Within transition-state theory on HSE06-D3(BJ)//r2SCAN+rVV10, the reaction O-H* + Ru(dmbd)(CO)3 → O-Ru(CO)3(dmbd·H)* (Ru(dmbd)(CO)3 = tricarbonyl(2,3-dimethylbutadiene)ruthenium) at a full inhibitor layer of (dimethylamino)trimethylsilane (bound by SiMe3(NMe2) + H* → SiC3H9* + C2H7N; 0.7 per nm²) on methylated amorphous SiO2 with 2.8 × 10¹⁴ Si-CH3/cm² and 1.4 × 10¹⁴ OH/cm² (SiOCH model) (lateral cell area 1.45 nm², under 10 Pa of gas) (remark: not checked against measurements; an unconfirmed saddle; one patch of a glass that a learned potential made; the slab may have a lower form; with estimated vibrations) is found to have a log10 of the rate constant from the adsorbed state in s⁻¹ at 250 °C of -6.3. The reaction N-H* + MoO2Cl2 → N-MoO2Cl* + HCl at a full inhibitor layer of HCOOH (bound by HCOOH + NH2* → CHO2* + NH3; 4.3 per nm²) on amorphous Si3N4 with 4.3 NH2 and 4.3 NH per nm² (1.16 nm² cell, gas at 10 Pa) was studied in transition-state theory on optB88-vdW//r2SCAN+rVV10 (remark: not checked against measurements; an unconfirmed saddle; its edge-sharing tetrahedra may be unusually reactive; one patch of a glass that a learned potential made; the slab has a lower form; with estimated vibrations), where its log10 of the rate constant from the adsorbed state in s⁻¹ at 400 °C equals 4.7.